First-principles data

A Sc_{Hf}-S_{O} pair in monoclinic HfO2 (charge 0, spin 1/2, on the O site with 3 Hf at a mean 2.08 Å, about C1 symmetry, nucleus: Sc with 6 O at 2.06 to 2.39 Å and 1 S at 2.41 Å, part of the defect, 2.41 Å from the atom with the most spin) was studied in DD-PBE0 on HSE06 geometries (remark: not checked against measurements; this charge is never the stable one), where its e²qQ/h of ⁴⁵Sc equals 19.8 MHz. Within r2SCAN on HSE06 geometries, Sc on Al's site next to interstitial N in wurtzite AlN [P63mc] (charge 0, spin 1/2, about Cs symmetry, nucleus: Sc with 6 N at 2.03 to 2.78 Å, part of the defect, 2.08 Å from the atom with the most spin) (remark: not checked against measurements; the sign means little, as η is near 1) is found to have an e²qQ/h of ⁴⁵Sc of -24.7 MHz.